Computed values

## wurtzite Zn0.67Mg0.33O with Ga on 4.17% of the cation sites and compensating vacancies on 2.08% of the cation sites, stress-free, one quasi-random Zn29Mg16Ga2O48 cell, uniform polarization reversal through the layered hexagonal structure
r2SCAN+rVV10 results
volume per cation site (at the transition state): 22.49 Å³
c/a ratio (at the transition state): 1.348
computed band gap (at the transition state): 2.01 eV

## solid Cu(hfac)2(C4H4N2) (C4H4N2 has SMILES c1cncnc1), molecules joined by long bonds, space group I41cd, 8 formula units per primitive cell
r2SCAN+rVV10//rev-vdW-DF2 results
remark: the same calculation in rev-vdW-DF2 missed its lab check on differences between like compounds
static sublimation energy (no vibrations): 166.8 kJ/mol
sublimation enthalpy at 298 K (estimated as the static energy minus 2RT): 161.8 kJ/mol

## bare m-ZrO2(001) surface, ordered monolayer of the alcohol C4H10O (R-OH → RO* + H*, R = butyl, H* on a surface anion), molecules packed at 3.73 per nm², 1 to a cell
rev-vdW-DF2 results
remark: this kind of calculation missed its lab check; such tilts were far too large
tilt of the tails from the surface normal: 63 degrees

## HCl-mediated Sn–O bond scission in aqueous Sn(CH3)(OH)2-OSn(OH)2CH3 (a molecular model of a tin-oxo photoresist), pathway with the new ligand coordinating to the metal first, 3 additional explicit waters, preformed etchant complex at 1 mol/L
ωB97M-V/SMD//B3LYP-D4 results
remark: this method missed its lab check; the change with temperature is unreliable; the vibrations don't confirm a saddle; the metal has fewer neighbors than in many solids, so may react far more easily than its film; the metal may hold too few waters; ωB97M-V's barriers on metals are below measured ones; forms with a further bridge, which can be much lower, were left out
Gibbs energy barrier at 80 °C (largest rise from the reactants or any minimum reached first): 17.7 kJ/mol
log10 of the Eyring rate per bond in s⁻¹ (80 °C, 1 mol/L of preassociated etchant): 10.3

## amorphous La2Hf2O7, reaction La-O + H2O → La-OH + H-O of one molecule with one La-O bond, at one 2.42 Å bond picked for a low transition state, with the attacked La bonded to 6 O, and the leaving O to 1 Hf and 2 La at angles of 104° and 131° to the bond, with the molecule beside it, before it reacts
r2SCAN+rVV10 results
remark: a learned potential made the glass; other bonds change too
distance from the attacked La to the leaving O: 2.53 Å
distance from the attacked La to the molecule's O: 2.94 Å
distance from the molecule's O to the transferred H: 1.02 Å
distance from the leaving O to the transferred H: 1.61 Å

## gaseous acetylene (C2H2), C atom (bonded to H and C; one of 2 alike), isolated molecule
all-electron r2SCAN ΔSCF on r2SCAN+rVV10 geometries results
core-level C 1s binding-energy shift (relative to C bonded to 4 H in gaseous CH4): 0.53 eV

## cubic rocksalt (B1) AlN with beryllium and silicon substituting 8.33% and 8.33% of the cations, respectively, fully relaxed, single Al40Be4Si4N48 SQS
r2SCAN+rVV10 results
remark: the same calculation in HSE06 missed its lab check
computed band gap (counting any defect levels): 4.60 eV

## reaction Al(dmap)Cl2* → AlCl2* + dmap* on Al/Cu-terminated θ-CuAl2(101), dmap: 1-dimethylamino-2-propoxide
RPBE//rev-vdW-DF2 results
remark: this method puts whole depositions too far uphill
reaction energy (each species adsorbed separately): 0.62 eV

## amorphous indium zinc oxide with an atomic In:Zn ratio of 1:3, Zn atom (bonded to 4 O; 2.64 Å from the defect) at an O vacancy holding one H (charge -1; as H on metal; the missing O was bonded to 2 In and 1 Zn; nearest metals Zn at 1.9 Å, In at 2.1 Å, In at 2.2 Å, Zn at 2.6 Å and Zn at 2.9 Å)
r2SCAN meta-GGA results
remark: not checked against measurements; a learned potential made the glass; it may ionize in a larger cell; metals trap two of the electrons, and in HSE06 such forms are almost never as stable as charge +1; without the cell's charged background, about 0.2 eV higher per unit of positive charge; with the core hole its sign may differ
initial-state Zn 1s binding-energy shift (relative to its element's mean in the defect-free film): 0.05 eV
initial-state Zn 1s binding-energy shift (relative to the same atom without the defect): 0.37 eV

## Ru(0001)–amorphous SiO2–Ru(0001) junction with O added at an areal density of 1.1 nm⁻², Ru atom (bonded to 1 O at 1.93 Å and 9 Ru at 2.55 to 2.77 Å; bonded to the added O; 4.1 Å into the electrode from the electrode's other outer plane) at interstitial O (3.5 Å into the electrode from the electrode's outer plane) in a stack
r2SCAN ΔSCF results
remark: atoms' shifts narrowly missed their lab check; one small model of the interface
difference of the Ru 3d binding energy from that of gaseous RuO4 (the solid's counted from the Fermi level, and the gas's from the vacuum level): -14.93 eV
core-level Ru 3d binding-energy shift (relative to the mean line inside the electrode without the defect): 0.19 eV

## amorphous In-Ga-Zn-O (In:Ga:Zn = 1:1:2), O atom (bonded to 2 In and 2 Zn; 2.41 Å from the defect) at an O vacancy (charge +2; the missing O was bonded to 1 In and 2 Zn; nearest metals Zn at 2.0 Å, Zn at 2.4 Å, In at 2.7 Å, Ga at 3.1 Å and Ga at 3.5 Å)
r2SCAN meta-GGA results
remark: such values missed their lab check; a learned potential made the glass
quadrupole coupling C_Q of ¹⁷O: -2.12 MHz
field-gradient asymmetry η: 0.66

## tetragonal WSi2 in I4/mmm, Os hopping between interstitial positions
RPBE on r2SCAN geometries results
remark: not checked against measurements; may not be converged with the cell's size
solution energy at the highest saddle (against bulk Os): 8.58 eV

## Mg at an W site in a-Ru46W28N26, averaged over sites
RPBE on r2SCAN geometries results
remark: not checked against measurements; a learned potential made the glass; only 2 sites gave a value; sites were chosen for an easy hop of the host's atom
binding energy to a neighbouring W vacancy (positive if they attract): -0.26 eV
barrier to hop into a neighbouring W vacancy: 0.26 eV
activation energy of the vacancy hop relative to W's own (barrier difference less binding): -0.79 eV

## amorphous In-Ga-Zn-O (In:Ga:Zn = 2:1:1), O atom (neighbours Ga at 1.87 Å (which has 5 O), In at 2.08 Å (4 O), In at 2.21 Å (5 O); 1.61 Å from the defect) at an O vacancy (charge +2; the missing O was bonded to 2 In, 1 Ga and 1 Zn; nearest metals In at 2.1 Å, Ga at 2.4 Å, In at 2.7 Å, Zn at 2.7 Å and In at 3.5 Å)
r2SCAN meta-GGA results
remark: such values missed their lab check; a learned potential made the glass
quadrupole coupling C_Q of ¹⁷O: 4.81 MHz
field-gradient asymmetry η: 0.55

## the reaction Al(Me-amd)I2* → Al(Me-amd)I* + I* on Al/Cu-terminated η2-CuAl(001) (axes b < c < a), Me-amd: N,N'-dimethylacetamidinate
r2SCAN+rVV10//rev-vdW-DF2 results
remark: this method puts whole depositions too far uphill
reaction energy (each species adsorbed separately): -0.24 eV

## cubic RuTi in Pm-3m, interstitial N, in 1 bar NH3 + 1 bar H2, provided no compound precipitates
PBEsol on rescaled r2SCAN geometries results
remark: not checked against measurements
log10 of the solubility in N atoms per host atom (100 °C): -5.6
log10 of the solubility in N atoms per host atom (400 °C): -2.4